Calculated properties

Within MACE-MPA-0 (machine-learned potential), bcc In (1 1 0) (13.4 Å film) is found to have a surface energy γ of 0.32 J m-2. Measurements on In (I4/mmm) find a mean surface energy of 0.63 J/m² (generally measured just below melting point). Within DFT (PBEsol), the (010) surface of Li2ZnGeO4 (space group C2/m) (5.8 Å film) is found to have a surface energy γ of 1.20 J m-2.